Computed values

When Ag substituting for Al at the Σ5 (310)[001] symmetric tilt grain boundary in CsCl-type NiAl (one solute atom per 0.78 nm²) is calculated with DFT-r2SCAN (remark: not checked against measurements), the segregation energy from a substitutional site in bulk NiAl (negative if bound) (most stable site) is -0.70 eV.